First-principles data

At the r2SCAN level, P trapped at a vacancy of Ni in Ni2Al3 in #164 (P coordination: 8 Al + 3 Ni) shows a smallest ħω of the three localized P modes in a rigid host lattice of 26 meV, a second-lowest of the three local vibrational mode energies of P (host atoms fixed) of 26 meV and a highest P vibrational frequency ħω in the rigid-lattice approximation of 29 meV.
At the r2SCAN level, interstitial P diffusion in Ru2Al3 in #139 (highest TS for 3D diffusion, P coordination: 2 Al + 4 Ru, off-lattice host Al) shows a vibrational quantum of P for the lower of two modes orthogonal to the reaction coordinate (rigid host) of 55 meV and a vibrational quantum of P for the higher of two modes orthogonal to the reaction coordinate (rigid host) of 71 meV.